First-principles data

When a surface N atom (bonded to 2 H and Si, and to Si of the adsorbate; level with the adsorbate-free surface's top heavy atom) beside intact adsorbed SiF4 on (0001) face of beta-Si₃N₄ bearing 6.0 NH₂ and 6.0 NH species per square nanometre (θ = 0.67 nm⁻²) is calculated with r2SCAN ΔSCF on r2SCAN+rVV10 geometries (remark: its lab check passed, but had no case like this), the N 1s XPS peak position on a binding-energy scale zeroed at the adsorbate-free surface's vacuum level and calibrated with one measured line is 403.90 eV, the N 1s CLS relative to the substrate component is 3.48 eV, the initial-state component of the N 1s binding energy shift with respect to the substrate line is 2.55 eV and the core-hole screening contribution to the N 1s BE shift relative to the substrate signal is 0.93 eV. When an N atom (in a molecule with no bond to the surface; bonded to 3 H; accepting an H bond from O, donating an H bond to O) of intact adsorbed NH3 on SiO₂ (amorphous, 4.1 surface OH per nm²) (θ = 0.69 nm⁻²) is calculated with r2SCAN ΔSCF on r2SCAN+rVV10 geometries (remark: its lab check passed, but had no case like this; one small patch, and a learned potential made the glass; the surface is metastable, as it has a lower form), the N 1s XPS peak position on a binding-energy scale zeroed at the adsorbate-free surface's vacuum level and calibrated with one measured line is 405.66 eV.